DFT results

| compound | symmetry | case | method | remark | result |
|---|---|---|---|---|---|
| tetragonal Ni2Si2TiZr | P-4m2 | - | vdW-DF-cx | doubtful | hole conductivity effective mass (directional harmonic mean) 1.022 m₀ |
| tetragonal MoPt4 | I4/m | under biaxial strain of -1.2% in the (001) plane | r²SCAN | - | relative change in the (001) interplanar spacing 1.343 % |
| In4SnS4 | Pa-3 | on the lattice of In4SnSe4 | GGA-PBEsol | - | conduction-band effective mass 0.14 m₀ |
| trigonal AsGa5InSb5 | P3m1 | [0001] axis strained uniaxially by -1.2% | PBEsol0 | - | computed smallest direct gap 1.099 eV |
| cubic BPd3Sc | Pm-3m | with the lattice vectors of LaPd3B | GGA-PBEsol | - | computed band gap 0.0 eV |
| tetragonal Mg2Pb2SSe3 | P4mm | - | PET-OMAD-S (machine-learned potential) | - | single-crystal elastic constant C44 10.10 GPa; Voigt-Reuss-Hill Poisson ratio ν_VRH 0.302; speed of sound (longitudinal, polycrystalline) 3.572 km/s; transverse elastic wave velocity in the polycrystal 1.902 km/s; Debye temperature (elastic) 219.2 K |
| tetragonal MgSb2O6 (magnesium antimonate) | P-42_1m | with the lattice vectors of MgBi2O6 | r²SCAN | - | bulk elastic modulus 81 GPa |
| In3AlN3As | Pm | +2.4% biaxial strain in the (100) plane | r²SCAN | - | energy relative to the unstrained structure 13.19 meV per atom; mean in-plane stress σ∥ (positive = tensile) 5.135 GPa |